Simulation summary

amorphous InGaZnO<sub>4</sub> with a low mass density of 5.24 g cm⁻³, In atom (neighbours O at 2.07, 2.15, 2.21, 2.22, 2.24 and 2.27 Å; nearest metal Ga at 3.04 Å; 3.03 Å from the defect) at interstitial H (charge 0; as H on metal; nearest metals Zn at 1.7 Å, Zn at 1.8 Å, In at 3.0 Å, Zn at 3.1 Å and Ga at 3.5 Å)
functional: LAK on r2SCAN geometries
remark: a learned potential made the glass; the structure isn't a minimum in HSE06; the isotropic part lacks core polarization; this form is never the stable one in HSE06
isotropic hyperfine parameter a for In-115: -28.0 MHz
smallest-magnitude eigenvalue of the In-115 hyperfine matrix: -27.7 MHz
second-strongest principal hyperfine coupling to the indium-115 nucleus: -28.0 MHz
largest-magnitude principal value of the ¹¹⁵In hyperfine tensor: -28.3 MHz